First-principles data

| Formula | Symmetry | Functional | Remark | V/N [Å3/atom] |
|---|---|---|---|---|
| Fe2InTi | No. 123 | r2SCAN meta-GGA | doubtful: it relaxed to a cell whose proportions differ from the given one's by over 8% | 15.2 |